Calculated properties

SiO2 glass of ordinary density modelled by the bond-switching method, one Ne atom by PBE0-D3(BJ) on r2SCAN+rVV10 geometries (remark: not checked against measurements; the glass is a bond-switching model) => solution energy at the most stable site (relative to the free gas, negative if bound, median of 5 cells) -0.09 eV
HI* → H* + I* on Ni-terminated δ-Ni2Si(100) (b < a < c setting) by harmonic transition-state theory on rev-vdW-DF2 (remark: this method missed its lab check on barriers; the saddle is mainly another motion than the bond's breaking) => lg(k_fwd/s⁻¹) at 200 °C 12.0, lg(k_fwd/s⁻¹) at 300 °C 12.0, lg(k_fwd/s⁻¹) at 400 °C 12.0, log10 of the reverse rate coefficient in s⁻¹ per surface site at 300 °C, for unit coverages of the reacting species -0.3, log10 of the fraction of gas-phase collisions with the surface that lead to reaction at 300 °C 0.0
monoclinic (P21/c) ZrO2 with Ti on 6.25% of the cation sites, clamped to the polar phase's (111) plane at -1% biaxial strain, in its own lowest orientation, one quasi-random Zr30Ti2O64 cell by r2SCAN+rVV10 (remark: the monoclinic phase is strongly distorted) => mean Ti charge state from Bader partitioning, positive for electron loss 2.36 e, mean Zr charge state from Bader partitioning, positive for electron loss 2.69 e, mean O charge state from Bader partitioning, positive for electron loss -1.33 e
gaseous SbBr⁺, doublet, cation of: antimony monobromide by ωB97X-D3(BJ) => Hirshfeld charge on Sb 0.84 e, Hirshfeld charge on Br 0.16 e, Hirshfeld ρs(Sb) 0.88, Hirshfeld ρs(Br) 0.12